Simulation summary

r2SCAN meta-GGA gives InGa2N3 (Cc) a G-modulus of 88.1 GPa, a Young's modulus of 226 GPa, a Poisson ratio (ν) of 0.28, a ρ of 6.49 g/cm^3, a bulk modulus of 174 GPa and a Ranganathan–Ostoja-Starzewski anisotropy index of 1.1. r2SCAN meta-GGA predicts that CsCoHfS3 (P2_1/m, #11) has a mh* along b of 2.0 m0, a hole effective mass at 11 degrees from the direction perpendicular to the bc plane of 8.5 m0 and an effective hole mass along a direction tilted 11° from the c axis of 14 m0.